Compound, Symmetry, Case, Method, Remark, Result
SrGa6, P4/mmm, "neutral Ga vacancy (5-fold site), 28-atom host supercell", DFT-HSE06, -, density of states within about 0.4 eV of the Fermi level 0.268 states/eV per atom
InGaAl3O8, Cm, -, r²SCAN+D4, -, density of states within about 0.4 eV of the Fermi level 0.415 states/eV per atom
Co2Al5, P63/mmc, "Sb substituting for Al (next to 6 Al and 6 Co), 1 in 20", DFT-r2SCAN, "doubtful: the average over energy may be far from the value at the Fermi level itself, and can even change the other way", density of states within about 0.4 eV of the Fermi level 0.301 states/eV per atom
PtCu6Zn, P-6m2, "Au incorporated on the Cu sublattice (site 1 of 2), 1 in every 18 substituted", AM05, -, density of states within about 0.4 eV of the Fermi level 0.346 states/eV per atom
NbWV2S8, Pmm2, "neutral S vacancy (next to 2 Nb and 1 V), 24-atom host supercell", rVV10, -, density of states within about 0.4 eV of the Fermi level 0.509 states/eV per atom; net spin moment of the cell 0.000 μB; largest spin moment on one atom 0.000 μB
NaCl-type CdSe, -, "Li incorporated on the Cd sublattice, 25% Li-doped", DFT-PBEsol, -, density of states within about 0.4 eV of the Fermi level 0.566 states/eV per atom
Pt2Sn3, P63/mmc, -, HLE17, -, density of states within about 0.4 eV of the Fermi level 0.354 states/eV per atom
Ba3Nb2S7, I4/mmm, "Ta incorporated on the Nb sublattice, 1 in every 4 substituted", optB88-vdW, -, density of states within about 0.4 eV of the Fermi level 0.274 states/eV per atom